Simulation summary

At the r²SCAN level, antipolar orthorhombic (Pbca) Hf0.5Zr0.5O2 with La on 6.25% of the cation sites and compensating vacancies on 1.56% of the O sites (clamped to the polar phase's (111) plane at +3% biaxial strain, in its own lowest orientation, one quasi-random Hf15Zr15La2O63 cell) (remark: not checked against measurements) shows an energy difference from the polar Pca2_1 film, E − E_film(Pca2_1) of -2.5 meV per formula unit.
At the PBEsol level, Mg-doped m-Hf0.5Zr0.5O2 (P21/c), 3.12 cat% Mg, with 1.56% compensating O vacancies (-1% biaxial strain relative to the polar phase's (111) plane, lowest-energy orientation for this phase, one Zr16Hf15MgO63 SQS cell) (remark: not checked against measurements; the monoclinic phase is strongly distorted) shows an energy difference from the polar Pca2_1 film, E − E_film(Pca2_1) of 22.0 meV per formula unit.
According to r²SCAN, tetragonal (P42/nmc) HfO2 (clamped to the polar phase's (011) plane at +2% biaxial strain, in its own lowest orientation) (remark: the same calculation in r2SCAN+rVV10 missed its lab check; the tetragonal cell is distorted, and is tetragonal only on average) has an energy difference from the polar Pca2_1 film, E − E_film(Pca2_1) of 68.9 meV per formula unit.
According to PBEsol, Si-doped antipolar orthorhombic Pbca HfO2 with 6.25% of the cation sites occupied by Si (+2% biaxial strain relative to the polar phase's (111) plane, lowest-energy orientation for this phase, one Hf30Si2O64 SQS cell) (remark: not checked against measurements; the polar phase is strongly distorted) has an energy difference from the polar Pca2_1 film, E − E_film(Pca2_1) of 40.5 meV per formula unit.
According to HSE06 on r2SCAN+rVV10 geometries, polar o-Hf0.5Zr0.5O2 with 6.25% of the cations replaced by Y and 1.56% of the O sites left vacant as compensation (-3% biaxial strain relative to the polar phase's (001) plane, lowest-energy orientation for this phase, one Hf15Zr15Y2O63 SQS cell) (remark: not checked against measurements) has an energy difference from the polar Pca2_1 film, E − E_film(Pca2_1) of -63.6 meV per formula unit.
According to HSE06 on r2SCAN+rVV10 geometries, gallium-doped Hf0.5Zr0.5O2, antipolar orthorhombic phase (Pbca), 6.25% of cation sites doped, 1.56% of oxygen sites vacant as compensation (-1% biaxial strain relative to the polar phase's (001) plane, lowest-energy orientation for this phase, one Hf15Zr15Ga2O63 SQS cell) (remark: not checked against measurements) has an energy difference from the polar Pca2_1 film, E − E_film(Pca2_1) of -3.4 meV per formula unit.
At the r2SCAN+rVV10 level, Ce-doped monoclinic Hf0.5Zr0.5O2 (P21/c) with 6.25% of cation sites substituted (+2% biaxial strain relative to the polar phase's (111) plane, lowest-energy orientation for this phase, one Hf15Zr15Ce2O64 SQS cell) (remark: not checked against measurements) shows an energy difference from the polar Pca2_1 film, E − E_film(Pca2_1) of -6.1 meV per formula unit.
At the HSE06 on r2SCAN+rVV10 geometries level, polar o-ZrO2 with 6.25% of the cations replaced by Sc and 1.56% of the O sites left vacant as compensation (+2% biaxial strain relative to the polar phase's (111) plane, lowest-energy orientation for this phase, one Zr30Sc2O63 SQS cell) (remark: not checked against measurements) shows an energy difference from the polar Pca2_1 film, E − E_film(Pca2_1) of 0.0 meV per formula unit.
At the r2SCAN+rVV10 level, Ce-doped polar orthorhombic ZrO2 (Pca2₁) with Ce on 6.25% of cation sites (+1% biaxial strain relative to the polar phase's (001) plane, lowest-energy orientation for this phase, one Zr30Ce2O64 SQS cell) (remark: not checked against measurements) shows an energy difference from the polar Pca2_1 film, E − E_film(Pca2_1) of -4.3 meV per formula unit.
At the r2SCAN+rVV10 level, Hf0.5Zr0.5O2 in the polar orthorhombic Pca2_1 phase (-3% biaxial strain relative to the polar phase's (001) plane, lowest-energy orientation for this phase, one Hf16Zr16O64 SQS cell) (remark: not checked against measurements) shows an energy difference from the polar Pca2_1 film, E − E_film(Pca2_1) of -66.4 meV per formula unit.
At the LDA level, Al-doped m-ZrO2 (P21/c), 6.25 cat% Al, with 1.56% compensating O vacancies (+2% biaxial strain relative to the polar phase's (111) plane, lowest-energy orientation for this phase, one Zr30Al2O63 SQS cell) (remark: not checked against measurements; the polar phase is strongly distorted) shows an energy difference from the polar Pca2_1 film, E − E_film(Pca2_1) of 9.9 meV per formula unit.
According to r2SCAN+rVV10, P42/nmc-phase HfO2 whose cation sites are 3.12% Ca and whose O sites are 1.56% vacant, the vacancies compensating the dopant (+2% biaxial strain relative to the polar phase's (111) plane, lowest-energy orientation for this phase, one Hf31CaO63 SQS cell) (remark: this method missed its lab check; the tetragonal cell is distorted, and is tetragonal only on average) has an energy difference from the polar Pca2_1 film, E − E_film(Pca2_1) of 33.4 meV per formula unit.
At the r²SCAN level, antipolar orthorhombic (Pbca) HfO2 with uncompensated vacancies on 3.12% of the O sites (clamped to the polar phase's (111) plane at -2% biaxial strain, in its own lowest orientation, Hf32O62 cell) (remark: not checked against measurements) shows an energy difference from the polar Pca2_1 film, E − E_film(Pca2_1) of -23.3 meV per formula unit.
At the PBEsol level, antipolar orthorhombic (Pbca) ZrO2 with Ti on 6.25% of the cation sites (clamped to the polar phase's (001) plane at +2% biaxial strain, in its own lowest orientation, one quasi-random Zr30Ti2O64 cell) (remark: not checked against measurements) shows an energy difference from the polar Pca2_1 film, E − E_film(Pca2_1) of -7.2 meV per formula unit.
At the LDA level, polar orthorhombic (Pca21) Hf0.5Zr0.5O2 with Sc on 6.25% of the cation sites and compensating vacancies on 1.56% of the O sites (clamped to the polar phase's (001) plane at +1% biaxial strain, in its own lowest orientation, one quasi-random Hf15Zr15Sc2O63 cell) (remark: not checked against measurements) shows an energy difference from the polar Pca2_1 film, E − E_film(Pca2_1) of -5.1 meV per formula unit.
According to PBEsol, tetragonal (P42/nmc) HfO2 with Ti on 6.25% of the cation sites (clamped to the polar phase's (111) plane at 0% biaxial strain, in its own lowest orientation, one quasi-random Hf30Ti2O64 cell) (remark: the same calculation in r2SCAN+rVV10 missed its lab check) has an energy difference from the polar Pca2_1 film, E − E_film(Pca2_1) of 52.5 meV per formula unit.
At the PBEsol level, antipolar orthorhombic (Pbca) ZrO2 (clamped to the polar phase's (001) plane at 0% biaxial strain, in its own lowest orientation) (remark: not checked against measurements) shows an energy difference from the polar Pca2_1 film, E − E_film(Pca2_1) of -10.6 meV per formula unit.
According to LDA, Ge-doped tetragonal Hf0.5Zr0.5O2 (P42/nmc) with 6.25% of the cation sites substituted (0% biaxial strain relative to the polar phase's (111) plane, lowest-energy orientation for this phase, one Hf15Zr15Ge2O64 SQS cell) (remark: the same calculation in r2SCAN+rVV10 missed its lab check) has an energy difference from the polar Pca2_1 film, E − E_film(Pca2_1) of -2.9 meV per formula unit.
At the PBEsol level, magnesium-doped ZrO2, antipolar orthorhombic phase (Pbca), 3.12% of cation sites doped, 1.56% of oxygen sites vacant as compensation (-2% biaxial strain relative to the polar phase's (111) plane, lowest-energy orientation for this phase, one Zr31MgO63 SQS cell) (remark: not checked against measurements) shows an energy difference from the polar Pca2_1 film, E − E_film(Pca2_1) of -14.8 meV per formula unit.
According to r²SCAN, polar o-HfO2 with 3.12% of the cations replaced by Ba and 1.56% of the O sites left vacant as compensation (0% biaxial strain relative to the polar phase's (111) plane, lowest-energy orientation for this phase, one Hf31BaO63 SQS cell) (remark: not checked against measurements) has an energy difference from the polar Pca2_1 film, E − E_film(Pca2_1) of 0.0 meV per formula unit.
According to LDA, Ba-doped m-ZrO2 (P21/c), 3.12 cat% Ba, with 1.56% compensating O vacancies (+2% biaxial strain relative to the polar phase's (001) plane, lowest-energy orientation for this phase, one Zr31BaO63 SQS cell) (remark: not checked against measurements) has an energy difference from the polar Pca2_1 film, E − E_film(Pca2_1) of -49.7 meV per formula unit.
At the r²SCAN level, Ge-doped tetragonal ZrO2 (P42/nmc) with 6.25% of the cation sites substituted (-2% biaxial strain relative to the polar phase's (111) plane, lowest-energy orientation for this phase, one Zr30Ge2O64 SQS cell) (remark: the same calculation in r2SCAN+rVV10 missed its lab check) shows an energy difference from the polar Pca2_1 film, E − E_film(Pca2_1) of -40.7 meV per formula unit.
At the LDA level, antipolar orthorhombic (Pbca) ZrO2 with Sr on 3.12% of the cation sites and compensating vacancies on 1.56% of the O sites (clamped to the polar phase's (111) plane at +2% biaxial strain, in its own lowest orientation, one quasi-random Zr31SrO63 cell) (remark: not checked against measurements) shows an energy difference from the polar Pca2_1 film, E − E_film(Pca2_1) of -1.6 meV per formula unit.
According to r²SCAN, Ti-doped antipolar orthorhombic Pbca Hf0.5Zr0.5O2 with 6.25% of the cation sites occupied by Ti (+2% biaxial strain relative to the polar phase's (111) plane, lowest-energy orientation for this phase, one Hf15Zr15Ti2O64 SQS cell) (remark: not checked against measurements) has an energy difference from the polar Pca2_1 film, E − E_film(Pca2_1) of 14.4 meV per formula unit.
According to r²SCAN, polar o-HfO2 with 3.12% of the cations replaced by Sr and 1.56% of the O sites left vacant as compensation (-1% biaxial strain relative to the polar phase's (001) plane, lowest-energy orientation for this phase, one Hf31SrO63 SQS cell) (remark: not checked against measurements) has an energy difference from the polar Pca2_1 film, E − E_film(Pca2_1) of 0.0 meV per formula unit.
At the r²SCAN level, P42/nmc-phase Hf0.5Zr0.5O2 whose cation sites are 6.25% Gd and whose O sites are 1.56% vacant, the vacancies compensating the dopant (-3% biaxial strain relative to the polar phase's (001) plane, lowest-energy orientation for this phase, one Hf15Zr15Gd2O63 SQS cell) (remark: the same calculation in r2SCAN+rVV10 missed its lab check) shows an energy difference from the polar Pca2_1 film, E − E_film(Pca2_1) of -9.4 meV per formula unit.
According to r²SCAN, P42/nmc-phase ZrO2 whose cation sites are 6.25% Gd and whose O sites are 1.56% vacant, the vacancies compensating the dopant (-1% biaxial strain relative to the polar phase's (111) plane, lowest-energy orientation for this phase, one Zr30Gd2O63 SQS cell) (remark: the same calculation in r2SCAN+rVV10 missed its lab check) has an energy difference from the polar Pca2_1 film, E − E_film(Pca2_1) of 3.1 meV per formula unit.
At the HSE06 on r2SCAN+rVV10 geometries level, Ce-doped tetragonal HfO2 (P42/nmc) with 6.25% of the cation sites substituted (+2% biaxial strain relative to the polar phase's (001) plane, lowest-energy orientation for this phase, one Hf30Ce2O64 SQS cell) (remark: the same calculation in r2SCAN+rVV10 missed its lab check; the tetragonal cell is distorted, and is tetragonal only on average) shows an energy difference from the polar Pca2_1 film, E − E_film(Pca2_1) of -21.4 meV per formula unit.
At the PBEsol level, tetragonal (P42/nmc) HfO2 with Mg on 3.12% of the cation sites and compensating vacancies on 1.56% of the O sites (clamped to the polar phase's (001) plane at -1% biaxial strain, in its own lowest orientation, one quasi-random Hf31MgO63 cell) (remark: the same calculation in r2SCAN+rVV10 missed its lab check; the tetragonal cell is distorted, and is tetragonal only on average) shows an energy difference from the polar Pca2_1 film, E − E_film(Pca2_1) of 50.1 meV per formula unit.
According to HSE06 on r2SCAN+rVV10 geometries, Si-doped polar orthorhombic Hf0.5Zr0.5O2 (Pca2₁) with Si on 6.25% of cation sites (-1% biaxial strain relative to the polar phase's (111) plane, lowest-energy orientation for this phase, one Hf15Zr15Si2O64 SQS cell) (remark: not checked against measurements) has an energy difference from the polar Pca2_1 film, E − E_film(Pca2_1) of 0.0 meV per formula unit.
At the PBEsol level, polar orthorhombic (Pca21) Hf0.5Zr0.5O2 with Al on 6.25% of the cation sites and compensating vacancies on 1.56% of the O sites (clamped to the polar phase's (111) plane at -1% biaxial strain, in its own lowest orientation, one quasi-random Hf15Zr15Al2O63 cell) (remark: not checked against measurements) shows an energy difference from the polar Pca2_1 film, E − E_film(Pca2_1) of 0.0 meV per formula unit.